Simulation summary

Crystal	Theory	Remark	Result
amorphous In54Zn34Si6Sn6 oxide	r2SCAN+rVV10	a learned potential made the glass	minimum thermal conductivity at room temperature (Cahill-Pohl model) 0.89 W/m-K; κ_min (Cahill-Pohl, high-T limit) 1.0 W/m-K; longitudinal elastic wave speed 4.95 km s⁻¹; S-wave velocity 2.44 km s⁻¹
melt-quenched amorphous Ta2O5–GeO2 (58.7 mol% Ta2O5, 41.3 mol% GeO2)	r2SCAN+rVV10	a learned potential made the glass	harmonic lattice specific heat C_V at 100 K 0.138 J/g·K; harmonic lattice specific heat C_V at 150 K 0.202 J/g·K; harmonic lattice specific heat C_V at 200 K 0.253 J/g·K; harmonic lattice specific heat C_V at 250 K 0.291 J/g·K; harmonic lattice specific heat C_V at room temperature 0.321 J/g·K; harmonic lattice specific heat C_V at 400 K 0.360 J/g·K
melt-quenched amorphous As48Se52 (at.%)	r2SCAN with HSE06's shift	a learned potential made the glass	refractive index (1550 nm) 3.003
melt-quenched amorphous Ge7Sb23Te24Se46 (at.%)	r2SCAN with HSE06's shift	a learned potential made the glass	refractive index (1550 nm) 3.649